Formula & Case & Theory & Remark & Result \\
\hline
α-quartz SiO2(0001) with 9.7 geminal silanols per nm² & C atom (in CH2; bonded to 2 H, and to O and Si of the surface) of reacted CH2 (turned into CH3O (with OH from the slab, on Si)), coverage 0.70 per nm² & HSE06 ΔSCF on r2SCAN+rVV10 geometries & its lab check passed, but had no case like this; other products may be lower & C 1s binding energy (referenced to the vacuum level of the adsorbate-free surface, calibrated to one measured line) 291.74 eV \\
clean (0001) surface of ruthenium & C atom (bonded to 2 H and 2 C; one of 2 alike) of intact adsorbed BuSH, adsorbed at an areal density of 0.99/nm² & r2SCAN ΔSCF on r2SCAN+rVV10 geometries & its lab check passed, but had no case like this; at best metastable, as a reacted form is lower; the hole is probably overscreened in this small cell & E$_{B}$(C 1s) (E$_{F}$ = 0, calibrated to one experimental line) 284.93 eV \\
hydroxylated monoclinic HfO2(001), with 7.6 bridging OH per nm² & C atom (in C8H25HfN4; bonded to 3 H and N; C-N 1.47 Å; one of 2 alike) of reacted Hf(NMe2)4 (turned into C8H25HfN4 (with H from the slab, on Hf and O)), coverage 0.95 per nm² & r2SCAN ΔSCF on r2SCAN+rVV10 geometries & its lab check passed, but had no case like this; other products may be lower & C 1s binding energy (referenced to the vacuum level of the adsorbate-free surface, calibrated to one measured line) 290.01 eV \\
Si(100)-(2×1):H with H–Si–Si–H dimers & C atom (in C2H5O; bonded to 2 H, O and C) of reacted MeCHO (turned into C2H5O (with H from the slab, on Si)), adsorbed at an areal density of 0.85/nm² & PBEsol ΔSCF on r2SCAN+rVV10 geometries & other products may be lower & C 1s binding energy (referenced to the vacuum level of the adsorbate-free surface, calibrated to one measured line) 290.83 eV \\
clean (111) surface of copper & C atom (in C5H5Mg; bonded to H, 2 C and Mg; one of 5 alike) of reacted MgCp2 (split into C5H5Mg (on Cu) and C5H5 (on Cu)), adsorbed at an areal density of 1.14/nm² & RPBE ΔSCF on r2SCAN+rVV10 geometries & its lab check passed, but had no case like this; other products may be lower; a charge-transfer final state, so the main line may lie higher & E$_{B}$(C 1s) (E$_{F}$ = 0, calibrated to one experimental line) 284.55 eV \\
clean (110) surface of molybdenum & C atom (bonded to 3 H and C; C-C 1.51 Å) of intact adsorbed acetone, adsorbed at an areal density of 0.89/nm² & PBEsol ΔSCF on r2SCAN+rVV10 geometries & - & E$_{B}$(C 1s) (E$_{F}$ = 0, calibrated to one experimental line) 284.54 eV \\
clean α-Al$_{2}$O$_{3}$(0001) slab & C atom (bonded to H, 2 C and Zr) of intact adsorbed ZrCp(NMe2)3, adsorbed at an areal density of 0.73/nm² & r2SCAN ΔSCF on r2SCAN+rVV10 geometries & its lab check passed, but had no case like this; partly dissociated, with a bond stretched by over 18%; at best metastable, as a reacted form is lower & C 1s binding energy (referenced to the vacuum level of the adsorbate-free surface, calibrated to one measured line) 289.35 eV \\